Task: estimate the MACE-MPA-0 (machine-learned potential) result for La8Pb5Sn (space group I-4).
Answer: enthalpy of formation -0.7 eV per atom

Task: estimate the PET-MAD-S 1.6 (machine-learned potential) result for C7Hf6Zr (space group R-3m).
Answer: enthalpy of formation -1.1 eV per atom